Q: What does r2SCAN+U give for triclinic Fe2 H1 Li3 O14 P4 (space group P-1, #2)?
A: The mean Bader basin volume V_Bader of Li is 3.2 Å3, the mean Bader basin volume V_Bader of Fe is 11.2 Å3, the mean Bader basin volume V_Bader of H is 1.0 Å3, the mean Bader basin volume V_Bader of P is 2.9 Å3 and the mean Bader basin volume V_Bader of O is 16.1 Å3.

Q: What does r²SCAN give for Ru2VGa (space group Fm-3m)?
A: The mean Bader basin volume V_Bader of Ru is 16.6 Å3, the mean Bader basin volume V_Bader of V is 9.1 Å3 and the mean Bader basin volume V_Bader of Ga is 11.1 Å3.

Task: estimate the r²SCAN result for CaFeCuC (space group P4/nmm).
Answer: mean Bader basin volume V_Bader of Ca 14.1 Å3, mean Bader basin volume V_Bader of Fe 9.7 Å3, mean Bader basin volume V_Bader of Cu 20.4 Å3 and mean Bader basin volume V_Bader of C 13.9 Å3

Task: estimate the r²SCAN result for cubic gold (Au) (space group Im-3m, #229).
Answer: mean Bader basin volume V_Bader of Au 17.6 Å3

Q: What does r²SCAN give for orthorhombic B6 Cr2 Th1 (space group Immm, #71)?
A: The mean Bader basin volume V_Bader of Th is 17.9 Å3, the mean Bader basin volume V_Bader of Cr is 8.7 Å3 and the mean Bader basin volume V_Bader of B is 8.3 Å3.

Q: What does r²SCAN give for TaPt4Be3 (space group P4/mmm)?
A: The mean Bader basin volume V_Bader of Ta is 13.4 Å3, the mean Bader basin volume V_Bader of Pt is 20.2 Å3 and the mean Bader basin volume V_Bader of Be is 1.9 Å3.

Task: estimate the r²SCAN result for Nb2V3Si4 (space group P21/c).
Answer: mean Bader basin volume V_Bader of Nb 14.4 Å3, mean Bader basin volume V_Bader of V 10.3 Å3 and mean Bader basin volume V_Bader of Si 16.5 Å3

Task: estimate the r2SCAN+rVV10 result for hexagonal Mg1 Se2 (space group P63/mmc, #194).
Answer: mean Bader basin volume V_Bader of Mg 6.2 Å3 and mean Bader basin volume V_Bader of Se 33.6 Å3